amorphous InGaZnO4 of low density (5.24 g/cm³), O atom (bonded to 1 In, 1 Ga and 1 Zn at 1.81 to 2.14 Å), defect-free, quenched sample 7 | r2SCAN (remark: such values missed their lab check; a learned potential made the glass) | ¹⁷O quadrupole coupling constant (C_Q): 3.55 MHz | EFG tensor asymmetry: 0.62